Q: What does HSE06-D3(BJ)//r²SCAN+rVV10 give for the reaction SiH2Cl2(g) → SiH2Cl* + Cl* (dissociative adsorption) at the two atoms of one dimer (bare Si and bare Si) on otherwise Cl-terminated Si(001)-(2×1) (2.36 nm² supercell) (remark: not checked against measurements)?
A: The energy of adsorption before reaction, with negative values for bound states is -0.83 eV and the E(product) − E(separated reactants) is -2.45 eV.